Computed values

Formula & Space group & System & Method & Remark & Result \\
\hline
tetragonal RhSrSi & P4/nmm & - & r2SCAN & - & near-Fermi-level density of states (DOS, window half-width ≈ 0.2 eV) 0.462 states/eV per atom \\
orthorhombic InAu$_{3}$ & Pmmn & -1% uniaxial deformation along [001] & PBEsol & - & near-Fermi-level density of states (DOS, window half-width ≈ 0.2 eV) 0.313 states/eV per atom; stress along the uniaxial loading direction (positive for tension) -0.838 GPa \\
tetragonal Cu$_{4}$P & I4/m & - & HSE12 & - & near-Fermi-level density of states (DOS, window half-width ≈ 0.2 eV) 0.202 states/eV per atom \\
monoclinic In$_{3}$MgBa$_{2}$ & Cm & ε$_{biax}$ = +1.5% in the (001) plane, all other strains zero & PBEsol & - & near-Fermi-level density of states (DOS, window half-width ≈ 0.2 eV) 0.579 states/eV per atom; E(ε) − E(0) 3.611 meV/atom; mean in-plane stress σ$_{∥}$ (positive = tensile) 1.145 GPa \\
Sc2SbTe & R-3m & on the lattice of Sc2SbSe & SCAN & - & near-Fermi-level density of states (DOS, window half-width ≈ 0.2 eV) 0.442 states/eV per atom; average band velocity magnitude at E$_{F}$ 5.698 10⁵ m/s \\
tetragonal Rh$_{2}$FeTa$_{3}$ & P4/mmm & same cell size and shape as Hf$_{3}$FeRh$_{2}$ & PBEsol & - & near-Fermi-level density of states (DOS, window half-width ≈ 0.2 eV) 0.987 states/eV per atom; spin polarisation near the Fermi level 25.95 %; maximum local spin moment 1.480 μB \\
orthorhombic TaNb$_{2}$C$_{3}$ & Immm & - & HSE06 & - & near-Fermi-level density of states (DOS, window half-width ≈ 0.2 eV) 0.265 states/eV per atom \\
tetragonal SnGe$_{2}$ & I4$_{1}$/amd & - & vdW-DF-C09 & - & near-Fermi-level density of states (DOS, window half-width ≈ 0.2 eV) 0.071 states/eV per atom \\
cubic InPdLi$_{2}$ & F-43m & - & r2SCAN+rVV10 & - & near-Fermi-level density of states (DOS, window half-width ≈ 0.2 eV) 0.349 states/eV per atom; average band velocity magnitude at E$_{F}$ 9.433 10⁵ m/s \\
cubic Al$_{2}$Co & Fm-3m & same cell size and shape as PtAl$_{2}$ & r2SCAN+rVV10 & - & near-Fermi-level density of states (DOS, window half-width ≈ 0.2 eV) 0.703 states/eV per atom; average band velocity magnitude at E$_{F}$ 5.279 10⁵ m/s; maximum local spin moment 0.001 μB \\
KAg2SbSe4 & I-42m & - & LDA & - & near-Fermi-level density of states (DOS, window half-width ≈ 0.2 eV) 0.045 states/eV per atom \\
PdPtH6 & R-3 & - & PBEsol & - & near-Fermi-level density of states (DOS, window half-width ≈ 0.2 eV) 0.133 states/eV per atom \\
Cr3Si-type Nb$_{3}$Sb & - & at p = 4 GPa & rSCAN & doubtful & near-Fermi-level density of states (DOS, window half-width ≈ 0.2 eV) 0.486 states/eV per atom \\
BaSr3Zn2 & P4mm & - & AM05 & - & near-Fermi-level density of states (DOS, window half-width ≈ 0.2 eV) 0.831 states/eV per atom \\
Mg3Y & I4/mmm & - & HSE06 & - & near-Fermi-level density of states (DOS, window half-width ≈ 0.2 eV) 0.471 states/eV per atom \\
monoclinic AlNiLa & C2/m & - & r2SCAN & - & near-Fermi-level density of states (DOS, window half-width ≈ 0.2 eV) 0.457 states/eV per atom; product of resistivity and electron mean free path, averaged over directions 24.13 10⁻¹⁶ Ω m² \\
orthorhombic NiYC$_{2}$ & Amm2 & - & LDA & - & near-Fermi-level density of states (DOS, window half-width ≈ 0.2 eV) 0.312 states/eV per atom; average band velocity magnitude at E$_{F}$ 3.537 10⁵ m/s \\
Sc4InGaN2 & P-6m2 & - & r2SCAN & - & near-Fermi-level density of states (DOS, window half-width ≈ 0.2 eV) 0.500 states/eV per atom \\
tetragonal CdAg$_{5}$Sr & I-4m2 & same cell size and shape as SrAg$_{5}$In & HSE12s & - & near-Fermi-level density of states (DOS, window half-width ≈ 0.2 eV) 0.391 states/eV per atom \\
orthorhombic AlGa$_{2}$NSb$_{2}$ & Imm2 & - & optB86b-vdW & - & near-Fermi-level density of states (DOS, window half-width ≈ 0.2 eV) 0.140 states/eV per atom \\
tetragonal CuHf$_{2}$H$_{2}$ & I4/mmm & - & HSE06 & doubtful: it relaxed to a cell whose proportions differ from the given one's by over 8% & near-Fermi-level density of states (DOS, window half-width ≈ 0.2 eV) 0.248 states/eV per atom; G$_{VRH}$ 50.81 GPa; VRH Young's modulus 136.3 GPa; single-crystal elastic constant C11 203.5 GPa; single-crystal elastic constant C12 102.9 GPa; single-crystal elastic constant C13 120.2 GPa \\
Hf3ZrCN3 & Pm-3m & - & rMS-RPBEl & - & near-Fermi-level density of states (DOS, window half-width ≈ 0.2 eV) 0.271 states/eV per atom \\
NiAgIn & F-43m & - & r2SCAN & - & near-Fermi-level density of states (DOS, window half-width ≈ 0.2 eV) 0.508 states/eV per atom; average band velocity magnitude at E$_{F}$ 7.627 10⁵ m/s; ħω_p (directional average) 6.951 eV; product of resistivity and electron mean free path, averaged over directions 8.533 10⁻¹⁶ Ω m² \\
tetragonal Cu$_{4}$Nb & I4/m & - & LDA & - & near-Fermi-level density of states (DOS, window half-width ≈ 0.2 eV) 0.662 states/eV per atom \\